At the DFT (r2SCAN) level, La2TaN3 (space group C2/c) shows a ΔEf of -1.51 eV/atom.
At the r2SCAN+rVV10 level, KTl2RuCl6 (space group Pmmn, No. 59) shows a computed electronic band gap of 0.52 eV.
At the r2SCAN+U level, Fr4Mn3F10 (space group I4/mmm, No. 139) shows a me* of 0.40 mₑ.
According to DFT (r2SCAN), CrAl5 (space group R-3c) has a cell volume per atom of 14.8 Å³/atom.
At the DFT (r2SCAN) level, Cu6Zn5In (space group Cmmm, No. 65) shows a computed electronic band gap of 0.00 eV.
According to r2SCAN+U, Bi2AlCrO6 (space group R3, No. 146) has an electric field gradient Vzz at Al of 0.43 ×10²¹ V/m², an asymmetry parameter η of the Al EFG tensor of 0.00, an Al NQCC (absolute value) of 1.51 MHz, a frequency of the uppermost Al NQR line of 0.453 MHz, an electric field gradient Vzz at Cr of 0.44 ×10²¹ V/m² and an asymmetry parameter η of the Cr EFG tensor of 0.00.
According to DFT (r2SCAN), BaPr2PdO5 (space group P4/mbm, No. 127) has a per-atom electron population of the occupied O(2p) states of 5.0 and a mean energy of the filled oxygen 2p states measured from the valence band edge of -2.34 eV.
According to DFT (r2SCAN), Zr2Au4Al3 (space group Cmce, No. 64) has an average atomic basin volume of zirconium from Bader analysis of 15.5 Å³, an average atomic basin volume of gold from Bader analysis of 26.9 Å³ and an average atomic basin volume of aluminum from Bader analysis of 7.3 Å³.
According to DFT (r2SCAN), Sr3ZnON2 (space group P4/mmm) has a Pugh's ratio B/G of 1.79, a longitudinal speed of sound of 5.34 km s⁻¹, a transverse wave speed cT of 3.02 km s⁻¹, a Debye velocity of 3.36 km s⁻¹, a θ_Debye of 379 K and a κ_min of 0.91 W m⁻¹ K⁻¹.
According to r2SCAN+rVV10, C7H5N3O6 (space group P-1) has an effective mass of holes at 12° to the b-axis of 4.7 mₑ, a hole effective mass at 22° from the a axis of 9.4 mₑ and a hole effective mass at 12° from the normal to the ab plane of 20 mₑ.
At the DFT (r2SCAN) level, FrNaH2 (space group P4/nmm, No. 129) shows an average Bader charge of Fr of 0.75 e, an average Bader charge of Na of 0.83 e and an average Bader charge of H of -0.79 e.
According to r2SCAN+rVV10, C16H14BrNO2S2 (space group P-1, No. 2) has an average Bader charge of C of 0.14 e, an average Bader charge of H of 0.07 e, an average Bader charge of O of -1.15 e, an average Bader charge of N of -1.29 e, an average Bader charge of S of 0.19 e and an average Bader charge of Br of -0.08 e.
At the DFT (r2SCAN) level, TlUSbO6 (space group Imma, No. 74) shows an average Bader charge of Tl of 0.85 e, an average Bader charge of U of 3.06 e, an average Bader charge of Sb of 3.12 e and an average Bader charge of O of -1.17 e.
At the DFT (r2SCAN) level, VMnSb (space group F-43m, No. 216) shows a net magnetic moment μ of 0.30 Bohr magnetons per atom.
According to DFT (r2SCAN), ScFeCo4 (space group F-43m, No. 216) has an average Bader charge of Sc of 1.54 e, an average Bader charge of Fe of 0.20 e and an average Bader charge of Co of -0.43 e.
At the DFT (r2SCAN) level, MgAg4Ga4 (space group C2/m, No. 12) shows a worst-axis ρ0λ of 12.0 ×10⁻¹⁶ Ω m².
At the r2SCAN+rVV10 level, K3YBi2S6 (space group C2/m, No. 12) shows a shortest Y–S distance of 2.77 Å, a shortest Bi–S distance of 2.84 Å and a shortest K–S distance of 3.15 Å.
According to DFT (r2SCAN), KBa2IrO4 (space group I4/mmm, No. 139) has a Ba NQCC (absolute value) of 33.9 MHz, a frequency of the uppermost Ba NQR line of 18.1 MHz, an electric field gradient Vzz at O of 7.10 ×10²¹ V/m², an asymmetry parameter η of the O EFG tensor of 0.32, an O NQCC (absolute value) of 4.40 MHz and a frequency of the uppermost O NQR line of 1.29 MHz.
At the DFT (r2SCAN) level, NiMnTe (space group F-43m, No. 216) shows an average Bader charge of Ni of -0.35 e, an average Bader charge of Mn of 0.87 e and an average Bader charge of Te of -0.52 e.
According to DFT (r2SCAN), LiCu6Al (space group P-6m2, No. 187) has an abs. cross section per particle volume (small sphere in water, 400–700 nm) of 21 μm²/μm³ and an abs. cross section per particle volume (small sphere in water, 700–1350 nm) of 2.5 μm²/μm³.
At the DFT (r2SCAN) level, CaAgAl2 (space group R-3m, No. 166) shows a bulk modulus B0 of 70 GPa.
At the DFT (r2SCAN) level, Nb2FeRu5B2 (space group P4/mbm, No. 127) shows a worst-axis ρ0λ of 31.1 ×10⁻¹⁶ Ω m².
At the DFT (r2SCAN) level, MgCu2Zn9 (space group P6/mmm) shows an electric field gradient Vzz at Mg of -0.39 ×10²¹ V/m², an asymmetry parameter η of the Mg EFG tensor of 0.00, a Mg NQCC (absolute value) of 1.90 MHz, a frequency of the uppermost Mg NQR line of 0.569 MHz, an electric field gradient Vzz at Cu of 1.58 ×10²¹ V/m² and an asymmetry parameter η of the Cu EFG tensor of 0.00.
At the DFT (r2SCAN) level, IrPdSn4 (space group P4/mmm, No. 123) shows a worst-axis ρ0λ of 19.8 ×10⁻¹⁶ Ω m².